Computed values

When RuPtGa2 (space group P4/mmm) is calculated with r²SCAN, the elastic stiffness C11 is 311 GPa, the elastic stiffness C12 is 160 GPa, the elastic stiffness C13 is 175 GPa, the elastic stiffness C33 is 280 GPa, the elastic stiffness C44 is 69.9 GPa and the elastic stiffness C66 is 112 GPa.
When CaYNi2Si4 (space group Amm2, #38) is calculated with r²SCAN, the elastic stiffness C44 is 70.1 GPa, the elastic stiffness C55 is 89.0 GPa and the elastic stiffness C66 is 63.0 GPa.
We ran r²SCAN on beta-Ga2O3 and found that its elastic stiffness C11 is 245 GPa, its elastic stiffness C12 is 126 GPa, its elastic stiffness C13 is 138 GPa, its elastic stiffness C22 is 354 GPa, its elastic stiffness C23 is 83.9 GPa and its elastic stiffness C33 is 356 GPa.
When Sr2GeSe4 (space group Ama2) is calculated with r2SCAN+rVV10, the elastic stiffness C44 is 18.9 GPa, the elastic stiffness C55 is 16.7 GPa and the elastic stiffness C66 is 17.6 GPa.
We ran r2SCAN+rVV10 on C30H20Cu4N2O16 (space group P-1) and found that its elastic stiffness C44 is 41.5 GPa, its elastic stiffness C55 is 5.0 GPa, its elastic stiffness C66 is 5.8 GPa, its elastic stiffness C14 is 1.4 GPa, its elastic stiffness C15 is -0.3 GPa and its elastic stiffness C16 is 0.2 GPa.
We ran r²SCAN on VCo6Ga (space group P4/mmm, #123) and found that its elastic stiffness C11 is 213 GPa, its elastic stiffness C12 is 130 GPa, its elastic stiffness C13 is 116 GPa, its elastic stiffness C33 is 171 GPa, its elastic stiffness C44 is 137 GPa and its elastic stiffness C66 is 146 GPa.
We ran r2SCAN+rVV10 on C4H8N2O2S (space group P-1, #2) and found that its elastic stiffness C24 is 1.8 GPa, its elastic stiffness C25 is -0.8 GPa, its elastic stiffness C26 is 1.9 GPa, its elastic stiffness C34 is -3.2 GPa, its elastic stiffness C35 is 3.7 GPa and its elastic stiffness C36 is 0.7 GPa.
We ran r²SCAN on HfZrTi (space group P63/mmc) and found that its elastic stiffness C11 is 163 GPa, its elastic stiffness C12 is 51.2 GPa, its elastic stiffness C13 is 51.4 GPa, its elastic stiffness C33 is 237 GPa and its elastic stiffness C44 is 56.4 GPa.
We ran r²SCAN on Ti4VZn (space group C2/m, #12) and found that its elastic stiffness C46 is 11.9 GPa.
We ran r2SCAN+rVV10 on SrSn2As2 (space group R-3m, #166) and found that its elastic stiffness C11 is 108 GPa, its elastic stiffness C12 is 27.1 GPa, its elastic stiffness C13 is 27.7 GPa, its elastic stiffness C33 is 63.7 GPa, its elastic stiffness C44 is 46.1 GPa and its elastic stiffness C14 is -19.8 GPa.
When CuAlGe2S6 (space group C2/c, #15) is calculated with r²SCAN, the elastic stiffness C46 is 5.2 GPa.
When ScRhGe (space group P-62m, #189) is calculated with r²SCAN, the elastic stiffness C11 is 262 GPa, the elastic stiffness C12 is 101 GPa, the elastic stiffness C13 is 109 GPa, the elastic stiffness C33 is 225 GPa and the elastic stiffness C44 is 84.8 GPa.